Q: What does BEEF-vdW on rescaled rev-vdW-DF2 geometries give for Mg-doped Ru(10-10) (one substitutional dopant, site 0.7 Å below the surface) (remark: the same calculation in rev-vdW-DF2 missed its lab check on pure metals)?
A: The reaction energy ΔE for host + Mg(s) → Mg-substituted host + Ru(s) is -0.46 eV and the energy change on moving the impurity to this site from an equivalent site 4.6 Å below the surface is -1.03 eV.

Q: What does r2SCAN give for a Zn atom (neighbours O at 1.80, 1.85 and 1.99 Å; nearest metal Zn at 2.85 Å; 2.4 Å from the defect) at an O vacancy (charge +2; the missing O was bonded to 2 In, 1 Ga and 1 Zn; nearest metals In at 2.3 Å, Zn at 2.4 Å, In at 2.4 Å, Ga at 2.7 Å and Zn at 3.2 Å) in InGaZnO4 (amorphous, quench rate = 3 K/ps) (remark: such values missed their lab check; a learned potential made the glass; the sign means little, as η is near 1)?
A: The nuclear quadrupole coupling constant C_Q of ⁶⁷Zn is 51.9 MHz and the electric-field-gradient (EFG) asymmetry η is 0.88.

Task: estimate the r2SCAN on r2SCAN+rVV10 geometries result for a surface O atom (bonded to H and Si, and to Zr of the adsorbate; donating an H bond to O; 0.1 Å below the adsorbate-free surface's top heavy atom) beside intact adsorbed ZrCl4 on (101) face of alpha-cristobalite SiO2 carrying 4.9 hydroxyls per square nanometre as single silanols (surface coverage 0.61 nm⁻²).
Answer: ground-state Bader charge of O -1.49 e and O Bader charge (core-hole state, incl. hole charge) -0.94 e

Task: estimate the r2SCAN+rVV10 result for Au cluster with 5 atoms on Cu(111) (energetically preferred 3D or upright adsorption geometry).
Answer: min. d(Au–Au), intracluster 2.69 angstrom, nearest-neighbour distance to surface Cu 2.48 angstrom, Q_Bader of the cluster -1.06 e, μ_spin(cluster), Hirshfeld 0.0 Bohr magnetons and E_adh (vs. isolated cluster at its as-adsorbed geometry, positive if bound) 9.65 eV

Task: estimate the PBEsol on r2SCAN geometries result for the recoil ejection of Hf from the surface of clean m-HfO2(-111) (Hf atom 0.91 Å below the topmost atom, with 6 Hf-O bonds to the surface, recoil along the outward surface normal, 1.31 nm² cell, 0 K) (remark: not checked against measurements).
Answer: energy required to fully detach neutral Hf without re-optimisation of any atomic positions 24.70 eV

Q: What does r2SCAN give for Co diffusing interstitially in silicon-I (path: the lowest for long-range travel, charge +1) (remark: this method missed its lab check)?
A: The lowest eigenvalue of the saddle-point elastic dipole tensor relative to the orientation-averaged ground state (positive for lattice expansion) is 1.7 eV, the intermediate principal value of the saddle-point elastic dipole tensor relative to the orientation-averaged ground state (positive = expansive) is 2.1 eV and the max. principal value of the migration dipole tensor, transition state minus orientational average of the ground state (> 0 for expansion) is 3.9 eV.

Task: estimate the HSE06 on r2SCAN+rVV10 geometries result for Be/O co-substituted wurtzite GaN (8.33% of cation sites Be, 8.33% of anion sites O) (zero pressure, one Ga44Be4N44O4 SQS) (remark: this method missed its lab check).
Answer: computed band gap (counting any defect levels) 3.37 eV